First-principles data

At the DFT-r2SCAN level, the (01-12) surface of AlN [P63mc] (wurtzite structure, 18.3 Å slab, relaxed in the 1×1 cell, a corrugated cut whose sides interlock by 0.61 Å, with N outermost on both sides) (remark: may depend on the slab's thickness; on a k-mesh that may miss the band edges) shows a calculated slab Eg (incl. surface states) of 0.00 eV. At the DFT-r2SCAN level, the recoil ejection of Si from the surface of amorphous SiO₂ with a free OH surface concentration of 1.4 × 10¹⁴ cm⁻² (primary knock-on atom Si, 1.27 Å deeper than the outermost atom, 4 Si–O bonds to the slab, directed along the normal toward vacuum, 1.45 nm² cell, 0 K) (remark: a learned potential made the glass; on a coarse k-mesh that may miss the band edges) shows a calculated pre-recoil slab bandgap of 5.82 eV.